| compound | system | theory | remark | log10 of the uptake rate on W(110) over that on Si3N4 (150 °C) | log10 of the uptake rate on W(110) over that on Si3N4 (250 °C) | log10 of the uptake rate on W(110) over that on Si3N4 (350 °C) |
|---|---|---|---|---|---|---|
| clean W(110) vs. a-Si3N4 bearing 4.3 NH2/nm² and 4.3 NH/nm² | initial uptake of bis(tert-butylimido)bis(dimethylamido)molybdenum after the inhibitor (dimethylamino)trimethylsilane (100 Pa; a full layer wherever it stays), precursor at 10 Pa | transition-state theory on rev-vdW-DF2//r2SCAN+rVV10 (no better than guessing on published processes) | this method missed its lab check on sticking probabilities; first steps on ideal surfaces, not a film's selectivity; one patch of a glass that a learned potential made; the slab has a lower form; this approach missed its lab check on selectivity; uptake on W(110) may be too low | -23.8 | -19.5 | -17.6 |